[r2SCAN+rVV10] a-Si₃₃.₄Ca₄.₁O₄₅.₆N₁₆.₉ (remark: a learned potential made the glass; this method failed its lab check; its conductivities tend to be low): κAF(300 K) = 0.952 W/m·K, heat diffusivity at 300 K = 0.517 mm²/s
[r2SCAN+rVV10] a-Hf₂₀.₆La₁₄.₉Zr₄.₈O₃₂.₂N₂₇.₄ (remark: a learned potential made the glass; this method failed its lab check; its conductivities tend to be low): κAF(300 K) = 0.740 W/m·K, heat diffusivity at 300 K = 0.337 mm²/s
[r2SCAN+rVV10] a-Hf₂₂.₇Si₁₀.₇O₆₆.₇ (remark: a learned potential made the glass; this method failed its lab check; its conductivities tend to be low): κAF(300 K) = 0.687 W/m·K, heat diffusivity at 300 K = 0.301 mm²/s
[r2SCAN+rVV10] a-La₁₀.₈Hf₉.₇Al₈.₉Zr₇.₈O₅₉N₃.₈ (remark: a learned potential made the glass; this method failed its lab check; its conductivities tend to be low): κAF(300 K) = 0.787 W/m·K, heat diffusivity at 300 K = 0.340 mm²/s
[r2SCAN+rVV10] a-Y₁₇.₈Zr₁₀.₉Hf₇.₆O₆₃.₇ (remark: a learned potential made the glass; this method failed its lab check; its conductivities tend to be low): κAF(300 K) = 0.910 W/m·K, heat diffusivity at 300 K = 0.375 mm²/s
[r2SCAN+rVV10] amorphous indium-germanium-tellurium (11 at.% In, 33 at.% Ge and 56 at.% Te) (remark: a learned potential made the glass; this method failed its lab check; its conductivities tend to be low): κAF(300 K) = 0.152 W/m·K, heat diffusivity at 300 K = 0.121 mm²/s
[r2SCAN+rVV10] a-La₂₃.₉Ti₁₃.₄O₆₂.₇ (remark: a learned potential made the glass; this method failed its lab check; its conductivities tend to be low): κAF(300 K) = 0.767 W/m·K, heat diffusivity at 300 K = 0.344 mm²/s
[r2SCAN+rVV10] amorphous germanium-antimony-selenium (21 at.% Ge, 6 at.% Sb and 73 at.% Se) (remark: a learned potential made the glass; this method failed its lab check; its conductivities tend to be low): κAF(300 K) = 0.130 W/m·K, heat diffusivity at 300 K = 0.102 mm²/s
[r2SCAN+rVV10] a-Hf₁₆Si₁₃.₆Al₁₀.₄O₃₀N₃₀ (remark: a learned potential made the glass; this method failed its lab check; its conductivities tend to be low): κAF(300 K) = 0.763 W/m·K, heat diffusivity at 300 K = 0.332 mm²/s
[r2SCAN+rVV10] amorphous germanium-arsenic-selenium (35 at.% Ge, 5 at.% As and 60 at.% Se) (remark: a learned potential made the glass; this method failed its lab check; its conductivities tend to be low): κAF(300 K) = 0.163 W/m·K, heat diffusivity at 300 K = 0.123 mm²/s
[r2SCAN+rVV10] a-Ti₁₃.₉Al₁₃.₁Hf₈.₅O₆₄.₅ (remark: a learned potential made the glass; this method failed its lab check; its conductivities tend to be low): κAF(300 K) = 1.01 W/m·K, heat diffusivity at 300 K = 0.398 mm²/s
[r2SCAN+rVV10] a-Si₂₈.₂Al₃.₄P₂O₆₆.₄ (remark: a learned potential made the glass; the cells have voids; this method failed its lab check; its conductivities tend to be low): κAF(300 K) = 0.887 W/m·K, heat diffusivity at 300 K = 0.534 mm²/s
[r2SCAN+rVV10] amorphous As37Te63 (remark: a learned potential made the glass; this method failed its lab check; its conductivities tend to be low): κAF(300 K) = 0.129 W/m·K, heat diffusivity at 300 K = 0.107 mm²/s
[r2SCAN+rVV10] a-Zn₂₅.₂Ga₁₀.₄Si₇.₈O₅₆.₅ (remark: a learned potential made the glass; this method failed its lab check; its conductivities tend to be low): κAF(300 K) = 0.694 W/m·K, heat diffusivity at 300 K = 0.281 mm²/s
[r2SCAN+rVV10] a-Ti₁₈.₈Ga₁₇.₄O₆₃.₈ (remark: a learned potential made the glass; this method failed its lab check; its conductivities tend to be low): κAF(300 K) = 1.03 W/m·K, heat diffusivity at 300 K = 0.396 mm²/s
[r2SCAN+rVV10] a-Si₂₉.₂Y₁₀.₈O₃₁.₂N₂₈.₈ (remark: a learned potential made the glass; this method failed its lab check; its conductivities tend to be low): κAF(300 K) = 0.898 W/m·K, heat diffusivity at 300 K = 0.430 mm²/s